formula  space group  system  theory  remark  result
ordered Mg₀.₅Hg₀.₅I  -  thin (112̄0)-oriented layer, ~8 Å thick, indexed on the ordered crystal's axes, outermost I replaced by Cl  HSE06+D3(BJ)  -  theoretical bandgap 2.62 eV
Mn4ZnGaC2  P-6m2  (11-20) surface, 5.7 Å film  r²SCAN  doubtful  work function 4.09 eV
Ga₂Al₄N₃P₃  P3m1  Sn at the Ga position (4-fold site), substitution level 1/8  r²SCAN  -  cell parameter a 3.514 Å; cell parameter along the c axis 17.22 Å; average distance from the dopant site to its 4 nearest neighbors 2.425 Å; per-atom volume change ΔV/V0 1.386 %
Pt₈Al(100)  I4/mmm  16.5 Å thick film  r²SCAN  -  theoretical bandgap 0.00 eV
BaGa₂Si₂(100)  Cmcm  4.3 Å thick film  HSE  doubtful  DOS within ~0.2 eV of EF 0.372 states/eV per atom
AlBNP(112̄0)  P3m1  7.9 Å thick film  GGA-PBEsol  -  surface energy γ 1.43 J/m^2
MgPbSSe(112̄0)  P6̄m2  7.9 Å thick film  r²SCAN  -  avg. NN distance rNN 2.642 Å; film thickness measured between the outermost atomic centers 6.638 Å; shortest interatomic contact 2.506 Å
Sr₃Cu₂O₅(010)  Immm  7.8 Å thick film  HSE  doubtful: it includes the strain energy of another functional's geometry  surface energy γ 0.92 J/m^2
Hf₉BiSi₅  Cmmm  dopants on nearby sites  GGA-PBEsol  -  DOS within ~0.4 eV of EF 0.615 states/eV per atom; binding energy Eb of the defect pair (negative for attraction) 0.100 eV
silver mercuric iodide  P4̄2m  Au at the Hg position, substitution level 1/4  MACE-MPA-0 (machine-learned potential)  -  ΔE_sub 0.95 eV
Be₂Zn₃SSe₄  I4̄m2  As at the S position, substitution level 1/5  HISS  -  theoretical largest eigenvalue gap in the neighborhood of the Fermi level 1.830 eV; theoretical highest occupied to lowest unoccupied eigenvalue gap 1.220 eV; total magnetization of the cell 1 μ_B; highest spin moment of any atom 0.331 μ_B
Sc3Pd2Zn  P4/mmm  -  HSEsol  -  DOS within ~0.2 eV of EF 0.432 states/eV per atom
Cs₂K₂OsO₄(010)  C2/m  9.6 Å thick film  AM05  -  net magnetic moment μ 0.22 μ_B/atom
CsCuSe  Cmcm  neutral Cs self-interstitial, 36-site supercell  GGA-PBEsol  -  theoretical largest eigenvalue gap in the neighborhood of the Fermi level 1.367 eV; theoretical highest occupied to lowest unoccupied eigenvalue gap 0.000 eV
LuAlB₂O₆  R3̄  Sn at the Al position, substitution level 1/4  vdW-DF2  doubtful: it includes the strain energy of another functional's geometry  ΔE_sub 6.49 eV
Nb4Pd3PtGe4  Pm  -  r²SCAN+SOC  -  theoretical bandgap 0.00 eV